Simulation summary

Br1 Te4 Tl2 (No. 65) | r2SCAN+rVV10 | minimum ħω_p over polarizations 0.28 eV | α_sol (flat surface) 34 % | −ε1/ε2 at 633 nm 4.10 | reflectance at 633 nm 70 % | ΔR between polarizations at 633 nm 69 points
Li2 Sn5 (No. 127), wavelength: 633, thickness: 10 | r2SCAN+rVV10 | minimum ħω_p over polarizations 7.68 eV | reflectance at 633 nm 87 % | −ε1/ε2 at 633 nm 1.95 | L* colour parameter 95 | a* (redness/greenness) -1 | CIE b* 0.00
K1 Se4 Th1 (No. 65), wavelength: 633, thickness: 10 | PBEsol | minimum ħω_p over polarizations 0.04 eV | reflectance at 633 nm 45 % | −ε1/ε2 at 633 nm 0.00 | L* colour parameter 70 | a* (redness/greenness) 0.00 | CIE b* 10
Al2 Ba3 Ge2 (No. 71) | r²SCAN | minimum ħω_p over polarizations 0.59 eV | α_sol (flat surface) 59 % | −ε1/ε2 at 633 nm 0.00 | reflectance at 633 nm 42 % | T_vis (daylight, 10 nm thick film) 32 % | ΔR between polarizations at 633 nm 11 points
Hg2 Na1 Sr1 (No. 38) | r²SCAN | minimum ħω_p over polarizations 3.43 eV | α_sol (flat surface) 33 % | −ε1/ε2 at 800 nm 1.06 | reflectance at 800 nm 75 % | T_vis (daylight, 10 nm thick film) 57 % | ΔR between polarizations at 800 nm 23 points
Ac1 Cu3 O6 Sr2 (No. 12) | r2SCAN+rVV10 | minimum ħω_p over polarizations 0.25 eV | α_sol (flat surface) 60 % | −ε1/ε2 at 633 nm 0.00 | reflectance at 633 nm 16 % | T_vis (daylight, 10 nm thick film) 88 % | ΔR between polarizations at 633 nm 3 points
Cl2 Pb1 Zr1 (No. 164) | r2SCAN+rVV10 | minimum ħω_p over polarizations 0.01 eV | α_sol (flat surface) 50 % | −ε1/ε2 at 1550 nm 5.09 | reflectance at 1550 nm 74 % | ΔR between polarizations at 1550 nm 65 points
ZrIrPt (Pnma), wavelength: 450, thickness: 10 | PBEsol | minimum ħω_p over polarizations 2.75 eV | reflectance at 450 nm 54 % | −ε1/ε2 at 450 nm 0.00 | L* colour parameter 80 | a* (redness/greenness) 0.00 | CIE b* 2
AlB2-type BaGa2 (No. 191) | r2SCAN+rVV10 | minimum ħω_p over polarizations 1.79 eV | α_sol (flat surface) 53 % | −ε1/ε2 at 633 nm 0.00 | reflectance at 633 nm 36 % | T_vis (daylight, 10 nm thick film) 53 % | ΔR between polarizations at 633 nm 8 points
Cu2HgS3 (Imm2) | r²SCAN | minimum ħω_p over polarizations 2.81 eV | α_sol (flat surface) 46 % | T_vis (daylight, 200 nm thick film) 15 %
MgHg (Pm-3m), wavelength: 633, thickness: 10 | PBE | minimum ħω_p over polarizations 9.85 eV | reflectance at 633 nm 86 % | −ε1/ε2 at 633 nm 2.71 | L* colour parameter 89 | a* (redness/greenness) 10 | CIE b* 2
Ba1 In2 P1 (No. 129), wavelength: 633, thickness: 10 | r²SCAN | minimum ħω_p over polarizations 1.91 eV | intermediate principal plasma energy normalized to the largest 1 | reflectance at 633 nm 44 % | −ε1/ε2 at 633 nm 0.00 | L* colour parameter 72 | a* (redness/greenness) -1
YCu (Pm-3m), wavelength: 555, thickness: 10 | PBEsol | minimum ħω_p over polarizations 5.23 eV | intermediate principal plasma energy normalized to the largest 1 | reflectance at 555 nm 43 % | −ε1/ε2 at 555 nm 0.08 | L* colour parameter 71 | a* (redness/greenness) -1
Ge1 Sr3 Tl2 (No. 63), wavelength: 633, thickness: 10 | PBE | minimum ħω_p over polarizations 1.18 eV | reflectance at 633 nm 53 % | −ε1/ε2 at 633 nm 0.14 | L* colour parameter 79 | a* (redness/greenness) -1 | CIE b* 1
Mg2PdSb (Fm-3m), wavelength: 633, thickness: 10 | PBEsol | minimum ħω_p over polarizations 6.86 eV | reflectance at 633 nm 71 % | −ε1/ε2 at 633 nm 0.72 | L* colour parameter 86 | a* (redness/greenness) 0.00 | CIE b* 4
Li1 O3 Sc2 (No. 141), wavelength: 633, thickness: 10 | PBEsol | minimum ħω_p over polarizations 3.16 eV | intermediate principal plasma energy normalized to the largest 1 | optical transmission window width above the lowest-energy plasmon 2.55 eV | reflectance at 633 nm 60 % | −ε1/ε2 at 633 nm 1.82 | L* colour parameter 65
KBa(BH4)2 (R-3m) | r2SCAN+rVV10 | minimum ħω_p over polarizations 2.00 eV | α_sol (flat surface) 61 % | −ε1/ε2 at 633 nm 0.32 | reflectance at 633 nm 41 % | T_vis (daylight, 10 nm thick film) 87 % | ΔR between polarizations at 633 nm 47 points
SrTl5 (Cmmm), wavelength: 532, thickness: 10 | PBEsol | minimum ħω_p over polarizations 3.95 eV | intermediate principal plasma energy normalized to the largest 0.93 | reflectance at 532 nm 80 % | −ε1/ε2 at 532 nm 1.48 | L* colour parameter 91 | a* (redness/greenness) -2
Al2 C2 Th1 (No. 164) | r²SCAN | minimum ħω_p over polarizations 1.76 eV | α_sol (flat surface) 51 % | −ε1/ε2 at 633 nm 0.00 | reflectance at 633 nm 31 % | T_vis (daylight, 10 nm thick film) 37 %
KZnAl3Ge (Cmcm), wavelength: 633, thickness: 10 | PBE | minimum ħω_p over polarizations 1.61 eV | reflectance at 633 nm 64 % | −ε1/ε2 at 633 nm 0.00 | L* colour parameter 88 | a* (redness/greenness) -3 | CIE b* -5
Cu1 Ir1 Mg1 Sn1 (No. 216), wavelength: 740, thickness: 10 | r2SCAN+rVV10 | minimum ħω_p over polarizations 6.84 eV | reflectance at 740 nm 65 % | −ε1/ε2 at 740 nm 1.14 | L* colour parameter 68 | a* (redness/greenness) 0.00 | CIE b* -13
Cl2 Hf2 N1 (No. 164), wavelength: 633, thickness: 10 | PBEsol | minimum ħω_p over polarizations 0.39 eV | reflectance at 633 nm 51 % | −ε1/ε2 at 633 nm 0.00 | L* colour parameter 72 | a* (redness/greenness) 2 | CIE b* 11
ordered Ba0.5Sr0.5Cd (No. 225), wavelength: 633, thickness: 10 | PBE | minimum ħω_p over polarizations 3.89 eV | reflectance at 633 nm 62 % | −ε1/ε2 at 633 nm 0.69 | L* colour parameter 86 | a* (redness/greenness) -11 | CIE b* 11
Pd1 Tl1 (No. 191), wavelength: 633, thickness: 10 | PBEsol | minimum ħω_p over polarizations 3.32 eV | reflectance at 633 nm 71 % | −ε1/ε2 at 633 nm 0.68 | L* colour parameter 86 | a* (redness/greenness) 0.00 | CIE b* 7